DFT results

Compound, Space group, System, Theory, Result
Hf2AgZn2, P4/mbm, "neutral Hf vacancy, 30-atom cell", r²SCAN+SOC, "near-Fermi-level density of states (DOS, window half-width ≈ 0.4 eV) 0.644 states/eV per atom"
MnIrPt2, P4/mmm, -, HSE12s, "near-Fermi-level density of states (DOS, window half-width ≈ 0.4 eV) 0.543 states/eV per atom; maximum spin magnetic moment on a single atom 4.454 μ_B"
intermetallic Sr8PtBi5, "I-4, tetragonal", -, HSE, "near-Fermi-level density of states (DOS, window half-width ≈ 0.4 eV) 0.475 states/eV per atom"
intermetallic Mg3IrCu2, "P-3m1, trigonal", -, r²SCAN+rVV10+SOC, "near-Fermi-level density of states (DOS, window half-width ≈ 0.4 eV) 0.303 states/eV per atom"
Ti3MoSi4 (titanium molybdenum silicide), "Pmmm, orthorhombic", -, GGA-PBEsol, "near-Fermi-level density of states (DOS, window half-width ≈ 0.4 eV) 0.627 states/eV per atom"
intermetallic W2Ir5Pt, "Amm2, orthorhombic", "neutral point defect v_{W} (site 1 of 2), 32-atom cell", r²SCAN-L, "near-Fermi-level density of states (DOS, window half-width ≈ 0.4 eV) 0.594 states/eV per atom"
intermetallic Pt3PdNi7, "P1, triclinic", "neutral point defect Ni_{Pt} (site 1 of 3), 33-atom cell", r²SCAN, "near-Fermi-level density of states (DOS, window half-width ≈ 0.4 eV) 1.064 states/eV per atom; spin polarisation of the electronic states near the Fermi level -70.75 %; net μ_spin per cell 22.02 μ_B; maximum spin magnetic moment on a single atom 0.923 μ_B"
PtPd9Bi2, P4/mmm, "neutral Bi vacancy, 24-atom cell", GGA-PBEsol, "near-Fermi-level density of states (DOS, window half-width ≈ 0.4 eV) 1.150 states/eV per atom"